| Compound | Space group | Theory | DMC correction to E_coh [eV atom⁻¹] |
|---|---|---|---|
| NaCl | - | diffusion Monte Carlo on cohesion (with LDA's fixed nodes, against r²SCAN+rVV10) | -0.02 |
| ilmenite NaSbO3 | - | diffusion Monte Carlo on cohesion (with LDA's fixed nodes, against r²SCAN) | 0.09 |
| Sr2BN2F | Pnma, orthorhombic | diffusion Monte Carlo on cohesion (with LDA's fixed nodes, against r²SCAN+rVV10) | -0.22 |
| ZrSe3 | P2_1/m, monoclinic | diffusion Monte Carlo on cohesion (with LDA's fixed nodes, against r²SCAN+rVV10) | -0.08 |
| K2TeCl6 | P21/c | diffusion Monte Carlo on cohesion (with LDA's fixed nodes, against r²SCAN+rVV10) | -0.12 |
| alpha-quartz BeF2 | P3_121, trigonal | diffusion Monte Carlo on cohesion (with LDA's fixed nodes, against r²SCAN) | -0.08 |
| NaCaP | P-62m | diffusion Monte Carlo on cohesion (with LDA's fixed nodes, against r²SCAN) | -0.11 |
| dimorphite (As4S3) | Pnma, orthorhombic | diffusion Monte Carlo on cohesion (with LDA's fixed nodes, against r²SCAN+rVV10) | -0.18 |
| cubic perovskite RbCaF3 | - | diffusion Monte Carlo on cohesion (with LDA's fixed nodes, against r²SCAN+rVV10) | -0.12 |
| KMgP | P4/nmm, tetragonal | diffusion Monte Carlo on cohesion (with LDA's fixed nodes, against r²SCAN+rVV10) | -0.17 |
| Ca6ZrS8 | Fm-3m, cubic | diffusion Monte Carlo on cohesion (with LDA's fixed nodes, against r²SCAN) | -0.14 |
| MgO | - | diffusion Monte Carlo on cohesion (with LDA's fixed nodes, against r²SCAN) | -0.15 |
| KBa2IO6 | Fm-3m, cubic | diffusion Monte Carlo on cohesion (with LDA's fixed nodes, against r²SCAN) | -0.10 |
| CCl2F2 | Fdd2, orthorhombic | diffusion Monte Carlo on cohesion (with LDA's fixed nodes, against r²SCAN+rVV10) | -0.11 |
| Mg2Si5N8 | Cc, monoclinic | diffusion Monte Carlo on cohesion (with LDA's fixed nodes, against r²SCAN) | 0.07 |
| Sr4N2IBr | R-3m, rhombohedral | diffusion Monte Carlo on cohesion (with LDA's fixed nodes, against r²SCAN+rVV10) | -0.18 |
| chalcopyrite-type LiPN2 | - | diffusion Monte Carlo on cohesion (with LDA's fixed nodes, against r²SCAN) | 0.00 |
| Cs3PSe4 | Pnma | diffusion Monte Carlo on cohesion (with LDA's fixed nodes, against r²SCAN) | 0.04 |
| Rb6AlSb3 | P2_1/m, monoclinic | diffusion Monte Carlo on cohesion (with LDA's fixed nodes, against r²SCAN) | -0.02 |
| Y2NICl2 | C2/m, monoclinic | diffusion Monte Carlo on cohesion (with LDA's fixed nodes, against r²SCAN+rVV10) | -0.03 |
| KMgBr3 | Pnma, orthorhombic | diffusion Monte Carlo on cohesion (with LDA's fixed nodes, against r²SCAN) | 0.08 |
| ZrSe2S | P2_1/m, monoclinic | diffusion Monte Carlo on cohesion (with LDA's fixed nodes, against r²SCAN+rVV10) | -0.08 |
| BaCa2P2 | P-3m1 | diffusion Monte Carlo on cohesion (with LDA's fixed nodes, against r²SCAN) | -0.10 |
| ZrSi2O6 | C2/c, monoclinic | diffusion Monte Carlo on cohesion (with LDA's fixed nodes, against r²SCAN) | 0.03 |